Computed values

According to r²SCAN, Na6SnAs (P-6m2) has a middle plasma frequency divided by the lowest of 7.3.
At the r²SCAN+rVV10 level, Ra2Pt2I (P6_3/mmc, no. 194) shows a middle plasma frequency divided by the lowest of 6.0.
At the r²SCAN level, RbTi3Bi3Te (R-3m, no. 166) shows a middle plasma frequency divided by the lowest of 9.7.
At the r²SCAN level, Cs2Nb3Sn5I (P-6m2, no. 187) shows a middle plasma frequency divided by the lowest of 13.0.
At the r²SCAN level, La2C2I (P-1, no. 2) shows a middle plasma frequency divided by the lowest of 10.9.
According to r²SCAN, RaZr4S8 (R3m, no. 160) has a middle plasma frequency divided by the lowest of 10.8.
According to r²SCAN, La3Ni4As4O2 (I4/mmm, no. 139) has a middle plasma frequency divided by the lowest of 11.2.
According to r²SCAN+rVV10, Ba3Pt2Bi2I (P6_3/mmc, no. 194) has a middle plasma frequency divided by the lowest of 10.2.